{"compound": "Ba₃SrCa₄Re₈O₂₄", "space_group": "Pmm2, No. 25", "method": "hybrid DFT (HSE06)", "volume [Å³/atom]": 12.4}
{"compound": "La₄NiSb₅", "space_group": "P4mm, No. 99", "method": "r²SCAN+rVV10", "heat of formation [eV/atom]": -1.17}
{"compound": "W7Ge3", "space_group": "P21/m", "method": "DFT (r2SCAN)", "magnetic moment [μ_B/atom]": 0.00}
{"compound": "NiGe2O5", "space_group": "P-1", "method": "hybrid DFT (HSE06)", "calculated E_gap [eV]": 3.64}
{"compound": "MgAl2Se4", "space_group": "I-42m", "method": "r²SCAN+rVV10", "volumetric mass density [g cm⁻³]": 3.76, "cohesive energy of the solid [eV/atom]": 4.01}
{"compound": "LiMgIrH₆", "space_group": "F-43m, No. 216", "method": "hybrid DFT (HSE06)", "calculated smallest direct band-gap energy Eg,dir [eV]": 5.27, "calculated E_gap with SO coupling [eV]": 4.50}
{"compound": "L21 Co₂TiAl", "method": "DFT-PBEsol", "bulk modulus K [GPa]": 199}
{"compound": "RuWO4", "space_group": "Pnc2", "method": "DFT (r2SCAN)", "calculated E_gap [eV]": 0.00}
{"compound": "Re3Se4F", "space_group": "P-1", "method": "r²SCAN+rVV10", "bulk modulus K [GPa]": 41}
{"compound": "Zr₂PtSb₃", "space_group": "P-4m2, No. 115", "method": "r²SCAN+rVV10", "magnetic moment [μ_B/atom]": 0.00}
{"compound": "CoSn", "space_group": "P6/mmm, No. 191", "method": "DFT (r2SCAN)", "largest site-resolved magnetic moment [μ_B]": 1.11, "magnetization [T]": 0.00, "magnitude of the spin polarisation P at the Fermi energy [%]": 0.00, "energy by which FM order is favored over the best competing order [meV per magnetic atom]": -26.6}
{"compound": "MgMn₃CoNi₃", "space_group": "P4/nmm, No. 129", "method": "DFT (r2SCAN)", "largest site-resolved magnetic moment [μ_B]": 3.65, "magnetization [T]": 1.65, "magnitude of the spin polarisation P at the Fermi energy [%]": 94, "energy by which FM order is favored over the best competing order [meV per magnetic atom]": 36}
{"compound": "TcAs3", "space_group": "Pnma", "method": "hybrid DFT (HSE06)", "volume [Å³/atom]": 18.1}
{"compound": "CoMnFeCrN₄", "space_group": "P3m1, No. 156", "method": "DFT (r2SCAN)", "volumetric mass density [g cm⁻³]": 6.21, "signed distance to the hull of all other phases (positive above) [meV per atom]": 147, "cohesive energy of the solid [eV/atom]": 4.68, "density of states at the Fermi energy [per eV per atom]": 0.31}
{"compound": "Cu₃Zn₃In", "space_group": "P2₁/m, No. 11", "method": "DFT (r2SCAN)", "volumetric mass density [g cm⁻³]": 8.22, "signed distance to the hull of all other phases (positive above) [meV per atom]": 25, "cohesive energy of the solid [eV/atom]": 2.73, "density of states at the Fermi energy [per eV per atom]": 0.26}
{"compound": "Ca₂NiH₆", "space_group": "I4/mmm, No. 139", "method": "DFT (r2SCAN)", "heat of formation [eV/atom]": -0.55}